First-principles data

crystal	system	functional	remark	Bader charge on Ti at the site of attack [e]	partial charge (Bader) on the leaving O [e]	Bader charge on the F atom of the molecule [e]	Bader charge of the transferred hydrogen [e]
amorphous phase of TiO2	reaction Ti-O + HF → Ti-F + H-O of one molecule with one Ti-O bond, single representative site, initially r(Ti–O) = 1.95 Å, 6 O on the attacked Ti, 3 Ti on the leaving O, angles to the bond 107°/135°, final state (FS)	r²SCAN+rVV10	a learned potential made the glass; other bonds change too; the molecule splits at another bond first; the attacked bond doesn't fully break	2.33	-1.28	-0.74	0.66